DFT results

Compound	Symmetry	Method	Mean density of states in a window of roughly ±0.4 eV centred on E_F [states/eV per atom]
Sc2MgGa	Fm-3m	r2SCAN-L	0.688